At the DFT-r2SCAN level, rhombohedral Ti2Si3C5 [R3m, No. 160] (remark: doubtful) shows a κL along the c axis at 300 K of 31.57 W/mK.
At the GW (G0W0 from r²SCAN) level, tetragonal indium gallium phosphide (InGa6P7) [I-4m2, No. 119] shows a calculated band gap Eg of 1.92 eV.
According to DFT-HSE06, TaTi2Ni6Al3 [Immm] has a calculated band gap Eg of 0.00 eV.
At the PET-OMat-S (machine-learned potential) level, orthorhombic yttrium aluminum germanide (YAlGe) [Cmcm, No. 63] shows a heat of formation of -0.53 eV atom⁻¹.
According to SOGGA, tetragonal LaAgMgCd4 intermetallic [P4/mmm, No. 123] has a lowest optical phonon frequency at Γ (imaginary shown as negative) of 26.36 cm^-1.
At the PET-OMat-S (machine-learned potential) level, NiAs-type palladium monotelluride (+0.5% biaxial strain in the (0001) plane) shows a lowest optical phonon frequency at Γ (imaginary shown as negative) of 64.46 cm^-1.
According to DFT-PBEsol, SrZnPtO4 [P2/m] has an electron effective mass of 1.24 mₑ.
According to DFT-r2SCAN, orthorhombic NbPt intermetallic [Amm2, No. 38] (-0.5% uniaxial strain along [001]) has a maximum first-shell bond length around niobium of 3.046 Å.
According to r²SCAN+D3(BJ)-ATM, tetragonal titanium telluride (Ti3Te2) [I4/mmm, No. 139] has a cell volume per atom of 21.8 Å³/atom.
According to AM05, delafossite PdRhO2 (-3% uniaxial strain along [11-20]) (remark: without LO-TO splitting) has an ω_max(Γ) of 672 cm^-1. In the lab, unstrained PdRhO2 (delafossite, R-3m) shows a highest zone-centre phonon of 664 cm⁻¹ (A1g, highest of Raman-active modes only, Raman scattering).
At the DFT-HSE06 level, Mg3HgS4 [P-43m] (at 4 GPa) shows a calculated smallest direct gap of 3.201 eV.
At the DFT-PBEsol level, Y6Al2C [Fm-3m] shows a lowest optical phonon frequency at Γ (imaginary shown as negative) of 45.84 cm^-1, an electron-phonon coupling parameter of 0.510 and an electron mean free path λ (300 K) of 4.149 nm.